First-principles data

Task: estimate the DFT-HSE06 result for the (110) Ba2LaAu surface [P4mm, tetragonal] (thickness t = 8.3 Å).
Answer: mean density of states in a window of roughly ±0.2 eV centred on EF 1.122 states/eV per atom

Q: What does DFT-PBEsol give for the (100) YScCr2O8 surface [I-4m2, tetragonal] (thickness t = 3.5 Å)?
A: The mean density of states in a window of roughly ±0.2 eV centred on EF is 0.575 states/eV per atom, the spin polarisation in the vicinity of the Fermi level is 99.89 % and the largest local spin magnetic moment μ_spin is 0.878 Bohr magnetons.

Q: What does HISS give for Ti4NbCN4 [I4/mmm]?
A: The mean density of states in a window of roughly ±0.2 eV centred on EF is 0.315 states/eV per atom.

Task: estimate the DFT-HSE06 result for a (10-10) slab of TiNbNi2Zn2 (thickness ≈ 15 Å).
Answer: mean density of states in a window of roughly ±0.2 eV centred on EF 0.472 states/eV per atom